Computed values

Calculations on an O atom (bonded to 4 In at 2.10 to 2.26 Å) in amorphous In-Zn-O with In:Zn = 5:1 (defect-free, quenched sample 4) with r2SCAN with semicore states (remark: such values missed their lab check; a learned potential made the glass) yield a NQCC C_Q for ¹⁷O of 1.36 MHz.

With LAK on r2SCAN geometries, we obtain for an O atom (bonded to 1 Ga and 3 Zn; 3.15 Å from the defect) at interstitial H (charge -1; as H on metal; nearest metals Zn at 1.7 Å, Zn at 1.9 Å, Zn at 2.0 Å, Zn at 3.1 Å and Zn at 3.4 Å) in a-In–Ga–Zn–O with cation ratio In:Ga:Zn = 1:3:6 (remark: such values missed their lab check; a learned potential made the glass; usually not the lowest form at this charge; includes a lasting rearrangement of the glass) a NQCC C_Q for ¹⁷O of -2.42 MHz.

With LAK on r2SCAN geometries, we obtain for an O atom (bonded to 2 In and 2 Zn; 3.08 Å from the defect) at an O vacancy with one H 2.5 Å away (charge -1; as H on metal; the missing O was bonded to 2 Ga and 1 Zn; the metals nearest to the vacant site are Ga at 1.4 Å, Zn at 1.6 Å, Ga at 2.9 Å, Ga at 3.4 Å and Zn at 3.4 Å) in amorphous In-Ga-Zn oxide (In:Ga:Zn = 2:3:1) (remark: such values missed their lab check; a learned potential made the glass; metals trap two of the electrons, and in HSE06 such forms are almost never as stable as charge +1; the sign means little, as η is near 1) a NQCC C_Q for ¹⁷O of -1.42 MHz.

With LAK on r2SCAN geometries, we obtain for an O atom (bonded to 2 Ga; 3.75 Å from the defect) at interstitial H (charge -1; as a hydroxyl; nearest metals Ga at 2.4 Å, Ga at 2.5 Å, Ga at 2.7 Å, Ga at 2.7 Å and Ga at 2.8 Å) in amorphous Ga2O3 (remark: such values missed their lab check; a learned potential made the glass; metals trap two of the electrons) a NQCC C_Q for ¹⁷O of -5.29 MHz.

Calculations on an O atom (bonded to 3 In and 1 Ga; 3.28 Å from the defect) at interstitial H (charge +1; as a hydroxyl; nearest metals Ga at 2.3 Å, In at 2.6 Å, In at 2.6 Å, Ga at 2.7 Å and Ga at 2.7 Å) in amorphous In-Ga-O with In:Ga = 1:2 with LAK on r2SCAN geometries (remark: such values missed their lab check; a learned potential made the glass) yield a NQCC C_Q for ¹⁷O of -2.32 MHz.

With HSE06 on r2SCAN geometries, we obtain for an O atom (bonded to 2 Ga and 1 Zn; 3.12 Å from the defect) at interstitial H (charge -1; as a hydroxyl; nearest metals Zn at 2.3 Å, Ga at 2.3 Å, In at 2.5 Å, Ga at 2.8 Å and Ga at 3.0 Å) in a-In–Ga–Zn–O with cation ratio In:Ga:Zn = 1:4:1 (remark: such values missed their lab check; a learned potential made the glass; metals trap two of the electrons, and in HSE06 such forms are almost never as stable as charge +1) a NQCC C_Q for ¹⁷O of 5.80 MHz.

Calculations on an O atom (bonded to 3 Ga; 2.79 Å from the defect) at an O vacancy holding one H (charge +1; as H on metal; the missing O was bonded to 3 Ga; nearest metals Ga at 1.9 Å, Ga at 2.0 Å, Ga at 2.1 Å, Ga at 3.0 Å and Ga at 3.5 Å) in amorphous Ga-Zn-O with Ga:Zn = 5:1 with LAK on r2SCAN geometries (remark: such values missed their lab check; a learned potential made the glass) yield a NQCC C_Q for ¹⁷O of 5.02 MHz.

With HSE06 on r2SCAN geometries, we obtain for an O atom (bonded to 2 Ga and 2 Zn; 3.02 Å from the defect) at an O vacancy (charge +2; the missing O was bonded to 2 Ga and 1 Zn; nearest metals Ga at 2.0 Å, Ga at 2.3 Å, Zn at 2.5 Å, Ga at 3.1 Å and Ga at 3.4 Å) in amorphous Ga-Zn-O with Ga:Zn = 2:1 (remark: such values missed their lab check; a learned potential made the glass; includes a lasting rearrangement of the glass) a NQCC C_Q for ¹⁷O of -4.13 MHz.

With r2SCAN with semicore states, we obtain for an O atom (bonded to 1 In and 2 Ga at 1.82 to 2.11 Å) in amorphous In-Ga-O with In:Ga = 1:5 (defect-free, quenched sample 7) (remark: such values missed their lab check; a learned potential made the glass) a NQCC C_Q for ¹⁷O of 6.08 MHz.

With LAK on r2SCAN geometries, we obtain for an O atom (bonded to 1 In, 1 Ga and 2 Zn; 2.85 Å from the defect) at an O vacancy with one H 2.6 Å away (charge -1; as H on metal; the missing O was bonded to 2 In and 2 Zn; the metals nearest to the vacant site are Zn at 1.6 Å, In at 1.9 Å, In at 2.1 Å, Zn at 2.5 Å and Zn at 3.5 Å) in amorphous In-Ga-Zn oxide (In:Ga:Zn = 2:1:1) (remark: such values missed their lab check; a learned potential made the glass; metals trap two of the electrons, and in HSE06 such forms are almost never as stable as charge +1) a NQCC C_Q for ¹⁷O of 2.77 MHz.

With LAK on r2SCAN geometries, we obtain for an O atom (bonded to 2 In, 1 Ga and 1 Zn; 2.82 Å from the defect) at an O vacancy holding one H (charge -1; as H on metal; the missing O was bonded to 1 In, 1 Ga and 1 Zn; nearest metals Zn at 1.7 Å, In at 1.9 Å, Ga at 2.3 Å, Ga at 2.6 Å and Ga at 3.1 Å) in amorphous InGaZnO4 (remark: such values missed their lab check; a learned potential made the glass; it may ionize in a larger cell; metals trap two of the electrons, and in HSE06 such forms are almost never as stable as charge +1) a NQCC C_Q for ¹⁷O of 3.39 MHz.

With HSE06 on r2SCAN geometries, we obtain for an O atom (bonded to 2 In, 1 Ga and 1 Zn; 3.85 Å from the defect) at interstitial H (charge -1; as a hydroxyl; nearest metals Ga at 2.5 Å, Ga at 2.5 Å, Ga at 2.8 Å, In at 2.8 Å and In at 3.0 Å) in a-In–Ga–Zn–O with cation ratio In:Ga:Zn = 1:2:1 (remark: such values missed their lab check; a learned potential made the glass; it may ionize in a larger cell; metals trap two of the electrons, and in HSE06 such forms are almost never as stable as charge +1; includes a lasting rearrangement of the glass) a NQCC C_Q for ¹⁷O of -2.94 MHz.

Calculations on an O atom (neighbours Ga at 1.83 Å (which has 4 O), Ga at 1.95 Å (5 O), In at 2.08 Å (6 O); 2.68 Å from the defect) at an O vacancy holding two H (charge 0; as two H on metals; the missing O was bonded to 1 In and 2 Ga; nearest metals Ga at 1.9 Å, Ga at 2.0 Å, In at 2.5 Å, In at 3.1 Å and In at 3.3 Å) in amorphous In-Ga-O with In:Ga = 2:1 with HSE06 on r2SCAN geometries (remark: such values missed their lab check; a learned potential made the glass) yield a NQCC C_Q for ¹⁷O of 5.74 MHz and a quadrupolar asymmetry parameter η_Q of 0.15.

With r²SCAN, we obtain for an O atom (bonded to 3 In and 1 Zn; to 3 In without the defect; 2.49 Å from the defect) at an O vacancy with one H 2.7 Å away (charge -1; as H on metal; the missing O was bonded to 3 In; the metals nearest to the vacant site are Ga at 1.6 Å, In at 2.1 Å, In at 2.1 Å, In at 2.2 Å and In at 3.9 Å) in a-In–Ga–Zn–O with cation ratio In:Ga:Zn = 10:1:1 (remark: such values missed their lab check; a learned potential made the glass; it may ionize in a larger cell; metals trap two of the electrons, and in HSE06 such forms are almost never as stable as charge +1; the sign means little, as η is near 1) a NQCC C_Q for ¹⁷O of 2.15 MHz and a quadrupolar asymmetry parameter η_Q of 0.93.

With r2SCAN with semicore states, we obtain for an O atom (bonded to 2 Ga and 2 Zn at 1.89 to 2.07 Å) in amorphous Ga-Zn-O with Ga:Zn = 1:1 (defect-free, quenched sample 3) (remark: such values missed their lab check; a learned potential made the glass) a NQCC C_Q for ¹⁷O of 2.09 MHz.

With HSE06 on r2SCAN geometries, we obtain for an O atom (bonded to 2 In and 1 Ga; 2.86 Å from the defect) at an O vacancy holding one H (charge +1; as H on metal; the missing O was bonded to 2 In and 2 Ga; nearest metals Ga at 2.1 Å, In at 2.2 Å, Ga at 2.4 Å, In at 2.9 Å and In at 3.4 Å) in amorphous In-Ga-O with In:Ga = 1:1 (remark: such values missed their lab check; a learned potential made the glass; the structure isn't a minimum in HSE06; the sign means little, as η is near 1) a NQCC C_Q for ¹⁷O of 5.46 MHz.